DFT results

With r2SCAN+rVV10, we obtain for free-standing rs-AlN(100) (bulk space group Fm-3m, thickness of 8 cation layers) (2×2 supercell, 2 HF adsorbed on each surface per 32 Å² cell) (remark: not checked against measurements; it may have no barrier to the lower form; only metastable) a mean cation–anion bond length in cation layer 1 (numbered from the surface, average of the two faces) of 1.943 Å, a mean cation–anion bond length in cation layer 2 (numbered from the surface, average of the two faces) of 2.015 Å, a mean cation–anion bond length in cation layer 3 (numbered from the surface, average of the two faces) of 2.016 Å and a mean cation–anion bond length in cation layer 4 (numbered from the surface, average of the two faces) of 2.015 Å.